With PBEsol on HSE06 geometries, we obtain for Fe on Ga's site next to interstitial Be in wurtzite GaN (space group P63mc) (charge +2, spin 5/2, about Cs symmetry, nucleus: Ga with 4 N at 1.94 to 1.96 Å, 3.22 Å from the atom with the most spin, mean of 2 alike) (remark: the isotropic part lacks core polarization) an isotropic hyperfine parameter a(⁶⁹Ga) of 8.26 MHz and an axial hyperfine coupling constant b of ⁶⁹Ga (with A∥ = a + 2b) of 1.38 MHz.